Simulation summary

Compound; Symmetry; Method; 300 K nanowire resistivity for a square cross section 8 nm on a side [micro-ohm cm]
ZrB; R-3m, no. 166; PBEsol; 24.3
InZr₂C MAX phase; -; PBEsol; 21.0
ZrGeTe; P4/nmm, no. 129; PBEsol; 62.9
In₂MgLi₅; R-3m, no. 166; PBEsol; 23.0
Al₁₂InMg₁₆; I-43m, no. 217; PBEsol; 43.2
AlNb₂C MAX phase; -; PBEsol; 21.1
AuPt₆Sb; Fm-3m, no. 225; PBEsol; 41.6
NaCl-type ZrAs; -; PBEsol; 40.6
CuBa₂Li; P6₃/mmc, no. 194; PBEsol; 107.1
rock-salt ZrC; Fm-3m; PBEsol; 42.7
Ta₃HfC₄; Pm-3m, no. 221; PBEsol; 21.0
Sc₄GeS₂; I4/mmm, no. 139; PBEsol; 51.1
Ni₄La₃Ge₄; Immm, no. 71; PBEsol; 85.0
rock-salt LaO; Fm-3m; PBEsol; 24.0
Sr2CuGa; R3m; PBEsol; 62.4